1. monoclinic HfO2 in P21/c, Si on Hf's site next to interstitial Cu, charge -1, C1 symmetry: HSE06 at r²SCAN's lattice mean separation of the defect's silicon atom from 3 neighbouring oxygen atoms 1.699 angstrom